{"compound": "a-InGaZnO4", "system": "Ga atom (bonded to 4 O; 3.36 Å from the defect) at an O vacancy holding two H (charge 0; as two H on metals; the missing O was bonded to 3 In and 1 Ga; nearest metals Ga at 1.7 Å, In at 2.1 Å, In at 2.3 Å, In at 2.6 Å and Zn at 3.4 Å)", "method": "LAK on r2SCAN geometries", "remark": "such values missed their lab check; a learned potential made the glass", "⁷¹Ga quadrupole coupling C_Q (eQV_zz/h) [MHz]": 16.5}